Simulation summary

Calculations on K(NH₃)₂Br in C2/c with r2SCAN+rVV10 yield a hole density of states mass of 11 m_e, an effective density of valence states at 300 K of 9.7e+20 per cm³ and a distance to the next valence band of 0.00 eV.

With r2SCAN+rVV10, we obtain for La₆NSe₃S₂ in C2/m a states at the Fermi level per eV per atom of its element (La 5d) of 0.61, a states at the Fermi level per eV per atom of its element (La 4f) of 0.12, a states at the Fermi level per eV per atom of its element (N 2p) of 0.038, a states at the Fermi level per eV per atom of its element (Se 4p) of 0.059 and a states at the Fermi level per eV per atom of its element (S 3p) of 0.042.

Calculations on NpSeI in Pmmn with r2SCAN+rVV10 yield an energy of formation of -1.63 eV/atom.

Calculations on Li₃Nd₂(BO₃)₃ in P2₁/c with HSE (remark: 4f levels left out) yield a calculated least direct gap of 6.50 eV.

Calculations on Rb₂Tl₂Te₂Se in C2/m with HSE yield a calculated band gap of 0.00 eV.

Calculations on CsCuCm₂S₄ in Cmcm with r2SCAN+rVV10 yield a nearest neighbours (Cu–S) of 2.33 Å, a nearest neighbours (Cm–S) of 2.74 Å and a nearest neighbours (Cs–S) of 3.35 Å.

Calculations on YZnGa₂ in Cmcm with r²SCAN yield a mean Bader charge (Y) of 1.57 e, a mean Bader charge (Zn) of -0.31 e and a mean Bader charge (Ga) of -0.63 e.

With r²SCAN, we obtain for Nb₂VMn₃ in P6₃/mmc (remark: metallic, and in good metals electrons carry most of the heat) a bulk over shear modulus of 1.64, a longitudinal sound speed of 5.63 km/s, a transverse sound speed of 3.26 km/s, a mean sound speed of 3.62 km/s, a Debye temperature of 442 K and a minimum lattice thermal conductivity of 1.1 W/(m K).